First-principles data

Formula & Symmetry & Functional & Remark & Maximum zone-center phonon frequency (no LO-TO splitting) [1/cm] \\
\hline
tetragonal Nb2Ti2GeSi & P4mm & BEEF-vdW & without LO-TO splitting & 396 \\
MoRu4Al3 & P4/mmm & DFT (PBEsol) & without LO-TO splitting & 373 \\